Simulation summary

HSE predicts that the (100) surface of AlN (P42/mnm) (ending in AlN over AlN, from the bulk band edges) has an electron affinity of 1.4 eV. When AlN (P63mc) is measured, the electron affinity is 1.9 eV. r2SCAN+rVV10 predicts that a (1 0 1)-oriented C10H4O4Pb surface (P-1) (O termination above O and C, from the bulk band edges) has an electron affinity of 3.8 eV. HSE predicts that a (1 0 0)-oriented NiNaK2F6 surface (I4/mmm) (2 F termination above K2NaNiF2, from the bulk band edges) has an electron affinity of 5.6 eV. HSE predicts that a (1 0 1)-oriented SnRb2Te5 surface (I4/mcm) (a half-occupied layer of RbTe termination above Te, from the bulk band edges) has an electron affinity of 3.4 eV.